First-principles data

- trigonal Hf2 Pt1 S6 [P$\bar{3}$m1], As dopant on a S site (site 3 of 3), 1 out of 24: r²SCAN+rVV10 substitutional energy 3.07 eV
- ScInN2 [Pmma], C substituting for N (next to 5 In and 1 Sc), 1 in 16: r²SCAN substitutional energy 3.30 eV
- L21 HfCo$_{2}$Sn, Ni dopant on a Co site, 1 out of 16: HSE (remark: doubtful: it includes the strain energy of another functional's geometry) substitutional energy -0.47 eV
- tetragonal B2 Nb3 [P4/mbm], Al dopant on a Nb site (6-fold site), 1 out of 18: HSE substitutional energy 2.66 eV
- Sb6Se2Te7 [P1], Bi substituting for Sb (site 6 of 6), 1 in 12: r²SCAN+D3(BJ) (remark: doubtful: it includes the strain energy of another functional's geometry) substitutional energy -0.34 eV
- tetragonal Al2 La1 Y1 [P4/mmm], Ga dopant on an Al site, 1 out of 16: optB88-vdW (remark: doubtful: it includes the strain energy of another functional's geometry) substitutional energy -0.32 eV
- tetragonal Al5 Cu1 Hf1 [P4/mmm], Zn dopant on a Cu site, 1 out of 4: HSE substitutional energy 1.13 eV
- fluorite-type PtIn$_{2}$, Cr dopant on a Pt site, 1 out of 8: LDA (remark: doubtful: it includes the strain energy of another functional's geometry) substitutional energy 3.46 eV
- trigonal Bi4 Ge1 Te7 [P$\bar{3}$m1], Sr dopant on a Bi site (site 2 of 2), 1 out of 16: r²SCAN+rVV10 substitutional energy -2.44 eV
- rhombohedral Al1 As2 In3 Sb2 [R3m], Sn dopant on an In site (next to 1 As and 3 Sb), 1 out of 12: MS1 (remark: doubtful: it includes the strain energy of another functional's geometry) substitutional energy 0.68 eV
- rhombohedral Bi1 La1 Te1 Y1 [R3m], Br dopant on a Te site, 1 out of 7: PET-MAD-S 1.6 (machine-learned potential) substitutional energy 0.60 eV
- InGa3Al2N6 [P3m1], Cd substituting for Ga (site 1 of 3), 1 in 12: r²SCAN substitutional energy 3.74 eV
- cubic Laves phase TaCr$_{2}$, Mo dopant on a Ta site, 1 out of 8: GGA-PBEsol substitutional energy 0.74 eV
- mitrofanovite Pt$_{3}$Te$_{4}$ [R$\bar{3}$m], Ga dopant on a Pt site (next to 3 Pt and 3 Te), 1 out of 12: r²SCAN substitutional energy 0.87 eV
- rhombohedral Ga3 In4 P7 [R3m], Ge dopant on a P site (site 7 of 7), 1 out of 21: GGA-PBEsol (remark: doubtful: it relaxed to a cell whose proportions differ from the given one's by over 8%) substitutional energy 1.37 eV
- tetragonal Cu2 Ni1 Pt1 [I4/mmm], Co dopant on a Ni site, 1 out of 8: HSE (remark: doubtful: the cells may be in different spin or electronic states, so their differences needn't come from the stated change) substitutional energy -4.53 eV
- tetragonal Al1 Ge4 Pt3 Y2 [P$\bar{4}$m2], Pb dopant on a Ge site (site 3 of 3), 1 out of 16: r²SCAN substitutional energy 1.44 eV
- Mg3Zn5S5Se3 [Pm], As substituting for Se (site 3 of 3), 1 in 6: r²SCAN+rVV10 substitutional energy 2.40 eV
- alpha-gallium oxide, Br dopant on an O site, 1 out of 24: r²SCAN+rVV10 substitutional energy 7.61 eV
- rhombohedral Mg2 Rh1 Sr1 [R3m], Ca dopant on a Mg site (site 1 of 2), 1 out of 16: HSE substitutional energy 0.38 eV
- trigonal In3 Pt2 [P$\bar{3}$m1], Sn dopant on an In site (11-fold site), 1 out of 18: r²SCAN substitutional energy 0.43 eV
- orthorhombic Fr2 Pd3 Te4 [Fmmm], Sr dopant on a Fr site, 1 out of 8: r²SCAN substitutional energy 0.32 eV
- tetragonal Cu2 In2 Ni1 Pd1 Zr2 [P$\bar{4}$m2], Cd dopant on a Cu site (site 2 of 2), 1 out of 8: r²SCAN substitutional energy 0.37 eV
- cubic Ag1 Al1 Hf1 Pd1 [F$\bar{4}$3m], Pb dopant on an Al site, 1 out of 8: PET-MAD-S 1.6 (machine-learned potential) substitutional energy 1.15 eV
- orthorhombic Co5 Mo1 Ti6 [Immm], Hf dopant on a Ti site (8-fold site), 1 out of 12: MACE-MPA-0 (machine-learned potential) substitutional energy 0.13 eV
- geikielite (magnesium titanate), Lu dopant on a Ti site, 1 out of 8: r²SCAN+rVV10 (remark: doubtful: it includes the strain energy of another functional's geometry) substitutional energy 2.69 eV
- cubic Cr1 Mo2 W1 [F$\bar{4}$3m], Cu dopant on a Cr site, 1 out of 8: PET-OMat-S (machine-learned potential) substitutional energy 1.13 eV
- L12 Ni$_{3}$Ge, Si dopant on a Ge site, 1 out of 8: r²SCAN substitutional energy -0.74 eV
- AlB4P3As2 [R3m], Sb substituting for P (site 1 of 3), 1 in 12: r²SCAN substitutional energy 1.64 eV
- monoclinic Hf1 Mg2 N4 Zr1 [P2/m], Bi dopant on a Zr site, 1 out of 4: r²SCAN+SOC substitutional energy 8.40 eV
- trigonal N3 Ti2 Zr1 [P$\bar{3}$m1], Bi dopant on a Zr site, 1 out of 8: PET-OMat-S (machine-learned potential) substitutional energy 7.47 eV
- hexagonal molybdenum ditelluride, Li dopant on a Mo site, 1 out of 8: rVV10 substitutional energy 1.43 eV